First-principles data

## Ti$_6$PdSe$_2$ (space group #189)
r2SCAN meta-GGA results
mean atomic volume: 16.2 Å³ per atom

## In2AlPAs2 (space group Pm)
GGA-PBEsol results
E$_{form}$: -0.27 eV per atom

## Ge$_3$SeTe$_2$ (space group #59), +2% biaxial strain in the (100) plane, other dimensions held
MACE-MPA-0 (machine-learned potential) results
E(ε) − E(0): 4.789 meV per atom
average in-plane normal stress (+ tensile, − compressive): 0.801 GPa

## Li2Se (space group Pn-3m)
r2SCAN meta-GGA results
calculated direct gap E$_g$,dir: 3.182 eV

## MoCrPt$_6$ (space group #123), +2% biaxial strain in the (100) plane
GGA-PBEsol results
mean atomic volume: 15.0 Å³ per atom

## BaScB$_2$O$_6$ (space group #148)
SevenNet-0 (machine-learned potential) results
minimum optical phonon frequency ω$_{min}$ at the Γ point (imaginary modes negative): 61.34 cm^-1

## BeHg2Zn2Se5 (space group R3m)
GGA-PBEsol results
remark: without LO-TO splitting
highest-frequency Γ mode without LO–TO splitting: 521 cm^-1

## PrRuSi (space group #129), on the lattice of PrNiSi
GGA-PBEsol results
mean nearest-neighbor separation: 2.585 Å
avg. NN distance at the Ru site (4 neighbors): 2.377 Å

## Cr$_5$AlSi$_4$ (space group #123)
PBEsol+DMFT results
largest screened d-shell local moment in the paramagnetic phase: 2.042 μB
maximum instantaneous local moment of a d shell: 2.707 μB

## LaFe$_2$Ga (space group #194), on the lattice of LaFe2Si
LAK results
magnetic moment per atom: 1.06 μB per atom

## Au2CoSn (space group Fm-3m)
optPBE-vdW results
remark: not the ground state
E$_{form}$: 0.22 eV per atom

## Li$_{14}$MnCuO$_9$ (space group #143), +3% biaxial strain in the (0001) plane, other dimensions held
r²SCAN+rVV10 results
remark: doubtful: the cells may be in different spin or electronic states, so their differences needn't come from the stated change
near-Fermi-level density of states (DOS, window half-width ≈ 0.4 eV): 0.205 states/eV per atom
spin polarisation in the vicinity of the Fermi level: 20.27 %
maximum spin magnetic moment on a single atom: 3.793 μB